HSE06 run on 6R-TaS₂, Au on the Ta site (site 1 of 2), 1 in 8 finished: mean density of states in a window of roughly ±0.4 eV centred on E_F = 0.398 states/eV per atom
r²SCAN run on VRu4Si3 (space group P4/mmm) finished: mean density of states in a window of roughly ±0.4 eV centred on E_F = 0.364 states/eV per atom, spin polarization P close to the Fermi level = 73.44 %, maximum atom-resolved spin moment = 1.147 μB
LDA run on CuSbTe (space group P2₁3, cubic), Se on the Te site, 1 in 8 finished: mean density of states in a window of roughly ±0.4 eV centred on E_F = 0.496 states/eV per atom
TM run on ordered WGe₀.₅Si₁.₅ (space group P2₁/m, monoclinic) finished: mean density of states in a window of roughly ±0.4 eV centred on E_F = 0.146 states/eV per atom
LAK run on Pd2SbTe3 (space group P-3), Nb substituting for Sb, 1 in 6 finished: mean density of states in a window of roughly ±0.4 eV centred on E_F = 0.483 states/eV per atom
r²SCAN run on MgPd₂Ga (space group P4/mmm, tetragonal), neutral Mg vacancy, 32-atom cell finished: mean density of states in a window of roughly ±0.4 eV centred on E_F = 0.362 states/eV per atom
HSE06 run on Zn3Al (space group P4/mmm), Ag substituting for Zn (next to 4 Al and 8 Zn), 1 in 24 finished: mean density of states in a window of roughly ±0.4 eV centred on E_F = 0.262 states/eV per atom
HSE06 run on ScZrN₂ (space group R3̄m, rhombohedral), O on the N site, 1 in 14 finished: mean density of states in a window of roughly ±0.4 eV centred on E_F = 0.197 states/eV per atom
r²SCAN run on RuNiGe4 (space group I4/mcm), Ga substituting for Ge, 3.12% Ga finished: mean density of states in a window of roughly ±0.4 eV centred on E_F = 0.392 states/eV per atom
LAK run on Tl₅Te₃ (space group I4/mcm, tetragonal) finished: mean density of states in a window of roughly ±0.4 eV centred on E_F = 0.385 states/eV per atom
SCAN+rVV10 run on L12 Ni3Sn (space group Pm-3m), Re substituting for Sn, 1 in 8 finished: mean density of states in a window of roughly ±0.4 eV centred on E_F = 0.662 states/eV per atom
BEEF-vdW run on Mg₃Y₃IrCuZn (space group P3, trigonal), neutral C interstitial, 27-atom cell finished: mean density of states in a window of roughly ±0.4 eV centred on E_F = 0.708 states/eV per atom
LDA run on Zr₄N₃ (space group R3m, rhombohedral) finished: mean density of states in a window of roughly ±0.4 eV centred on E_F = 0.467 states/eV per atom
GGA-PBEsol run on ZrCo2BSi (space group I4mm) finished: mean density of states in a window of roughly ±0.4 eV centred on E_F = 0.539 states/eV per atom
r²SCAN+rVV10 run on LaScNi₄ (space group F4̄3m, cubic) finished: mean density of states in a window of roughly ±0.4 eV centred on E_F = 0.646 states/eV per atom
HSE06 run on Ta₂Nb₄As₃P₃ (space group Cm, monoclinic) finished: mean density of states in a window of roughly ±0.4 eV centred on E_F = 0.165 states/eV per atom